Calculated properties

Within ωB97M-V//ωB97X-D3(BJ), gaseous Ta(GeH3)Cl4 (name: tetrachloro(germyl)tantalum) is found to have a Ge 4p contribution to the orbital from which the electron is removed in vertical ionisation of 33 %, a Ta 5d contribution to the orbital from which the electron is removed in vertical ionisation of 26 %, a Cl 3p contribution to the orbital from which the electron is removed in vertical ionisation of 22 %, a H 1s contribution to the orbital from which the electron is removed in vertical ionisation of 8 %, a portion of the vertically ionised orbital falling outside the shells occupied in the free atoms of 5 % and a r_rms of the orbital vacated on vertical ionisation of 2.0 Å.

gaseous GeMe3 (name: trimethylgermanium) was studied in ωB97M-V//ωB97X-D3(BJ), where its Ge 4p contribution to the orbital from which the electron is removed in vertical ionisation equals 63 %, its Ge 4s contribution to the orbital from which the electron is removed in vertical ionisation equals 11 %, its C 2p contribution to the orbital from which the electron is removed in vertical ionisation equals 11 %, its H 1s contribution to the orbital from which the electron is removed in vertical ionisation equals 10 % and its r_rms of the orbital vacated on vertical ionisation equals 1.8 Å.

gaseous GeHMe (name: hydrido(methyl)germanium) was studied in ωB97M-V//ωB97X-D3(BJ), where its Ge 4p contribution to the orbital from which the electron is removed in vertical ionisation equals 51 %, its Ge 4s contribution to the orbital from which the electron is removed in vertical ionisation equals 20 %, its C 2p contribution to the orbital from which the electron is removed in vertical ionisation equals 13 %, its H 1s contribution to the orbital from which the electron is removed in vertical ionisation equals 12 % and its r_rms of the orbital vacated on vertical ionisation equals 1.7 Å.

gaseous GeH2(PH3) (name: dihydrido(phosphine)germanium) was studied in ωB97M-V//ωB97X-D3(BJ), where its Ge 4p contribution to the orbital from which the electron is removed in vertical ionisation equals 56 %, its Ge 4s contribution to the orbital from which the electron is removed in vertical ionisation equals 22 %, its H 1s contribution to the orbital from which the electron is removed in vertical ionisation equals 17 % and its r_rms of the orbital vacated on vertical ionisation equals 1.7 Å.

Within ωB97M-V//ωB97X-D3(BJ), gaseous SnMe3(GeH3) (name: (germyl)trimethyltin) is found to have a Ge 4p contribution to the orbital from which the electron is removed in vertical ionisation of 39 %, a Sn 5p contribution to the orbital from which the electron is removed in vertical ionisation of 24 %, a C 2p contribution to the orbital from which the electron is removed in vertical ionisation of 16 %, a H 1s contribution to the orbital from which the electron is removed in vertical ionisation of 14 %, a portion of the vertically ionised orbital falling outside the shells occupied in the free atoms of 4 % and a r_rms of the orbital vacated on vertical ionisation of 2.1 Å.

Within ωB97M-V//ωB97X-D3(BJ), gaseous GeH2(NH2) (name: amidodihydridogermanium) is found to have a Ge 4p contribution to the orbital from which the electron is removed in vertical ionisation of 53 %, a N 2p contribution to the orbital from which the electron is removed in vertical ionisation of 20 %, a Ge 4s contribution to the orbital from which the electron is removed in vertical ionisation of 13 %, a H 1s contribution to the orbital from which the electron is removed in vertical ionisation of 10 % and a r_rms of the orbital vacated on vertical ionisation of 1.7 Å.

gaseous GeH(SiH3) (name: hydrido(silyl)germanium) was studied in ωB97M-V//ωB97X-D3(BJ), where its Ge 4p contribution to the orbital from which the electron is removed in vertical ionisation equals 53 %, its Si 3p contribution to the orbital from which the electron is removed in vertical ionisation equals 19 %, its Ge 4s contribution to the orbital from which the electron is removed in vertical ionisation equals 13 %, its H 1s contribution to the orbital from which the electron is removed in vertical ionisation equals 9 %, its portion of the vertically ionised orbital falling outside the shells occupied in the free atoms equals 4 % and its r_rms of the orbital vacated on vertical ionisation equals 1.9 Å.

Within ωB97M-V//ωB97X-D3(BJ), gaseous GeH2(NMe2) (name: (dimethylamido)dihydridogermanium) is found to have a Ge 4p contribution to the orbital from which the electron is removed in vertical ionisation of 45 %, a N 2p contribution to the orbital from which the electron is removed in vertical ionisation of 28 %, a H 1s contribution to the orbital from which the electron is removed in vertical ionisation of 14 %, a Ge 4s contribution to the orbital from which the electron is removed in vertical ionisation of 10 % and a r_rms of the orbital vacated on vertical ionisation of 1.9 Å.

Within ωB97M-V//ωB97X-D3(BJ), gaseous Ge(NH2) (name: amidogermanium) is found to have a Ge 4p contribution to the orbital from which the electron is removed in vertical ionisation of 95 % and a r_rms of the orbital vacated on vertical ionisation of 1.7 Å.

Within ωB97M-V//ωB97X-D3(BJ), gaseous GeH2(OMe2) (name: (dimethyl ether)dihydridogermanium) is found to have a Ge 4p contribution to the orbital from which the electron is removed in vertical ionisation of 59 %, a Ge 4s contribution to the orbital from which the electron is removed in vertical ionisation of 21 %, a H 1s contribution to the orbital from which the electron is removed in vertical ionisation of 18 % and a r_rms of the orbital vacated on vertical ionisation of 1.7 Å.